First-principles data

Within HSE06+D3(BJ), ordered Zn<sub>0.25</sub>Cd<sub>0.75</sub>Se<sub>0.5</sub>S<sub>0.25</sub>Te<sub>0.25</sub> (Pm) is found to have a theoretical VBM–CBM gap of 1.31 eV.

Within SCAN, a (0001)-oriented film of Cu (copper) (around 13 angstroms thick, outermost copper swapped out for iridium) is found to have a WF of 5.92 eV.

Within PBE+D3(BJ), MgCu2O3 (Pmmn) is found to have a N(E) within ~0.4 eV of E<sub>F</sub> of 0.367 states/eV per atom and a maximum site-projected spin moment of 0.000 μB. As measured, it has an ordered moment of 0.32 μB (for Cu, very low temperature).

Within vdW-DF2, a (100)-oriented Co<sub>2</sub>ZrSi<sub>2</sub> surface (I4/mmm) (3.7 Å slab) (remark: doubtful: it includes the strain energy of another functional's geometry) is found to have a surface formation energy of 1.99 J/m^2.

SnSi<sub>2</sub>Ge<sub>3</sub> (P3m1) was studied in GGA-PBEsol, where its N(E) within ~0.4 eV of E<sub>F</sub> equals 0.095 states/eV per atom.

The Si<sub>As</sub> defect in ordered Ga<sub>0.5</sub>Al<sub>0.5</sub>As<sub>0.5</sub>Sb<sub>0.5</sub> (R3m) (site fraction 1/7) was studied in PET-OMAD-S (machine-learned potential), where its substitution energy equals 1.25 eV.

ordered Zn<sub>0.5</sub>Cd<sub>0.5</sub>S (P-4m2) was studied in Stillinger-Weber (force field), where its CdS–ZnS mixing energy (F-43m endmembers as reference) equals 18.29 meV atom⁻¹.

The (110) surface of AgCuAl2 (P4mm) (9.9 Å film) was studied in GGA-PBEsol, where its WF equals 4.43 eV.

Within r²SCAN, a (001)-oriented Hf<sub>2</sub>Au surface (I4/mmm) (17.3 Å slab) is found to have a WF of 4.15 eV.

Within DFT-LDA, Ir<sub>2</sub>NiSi<sub>6</sub> (Immm) is found to have a N(E) within ~0.2 eV of E<sub>F</sub> of 0.251 states/eV per atom.

Within GFN1-xTB (tight binding), a neutral Se vacancy (site 1 of 5) in Ti2Pt3Se10 (P-3m1) (45-atom cell) is found to have a N(E) within ~0.4 eV of E<sub>F</sub> of 0.674 states/eV per atom.

Within GGA-PBEsol, YSc<sub>3</sub>In<sub>2</sub>P<sub>6</sub> (C2/m) is found to have a formation enthalpy of -0.95 eV/atom.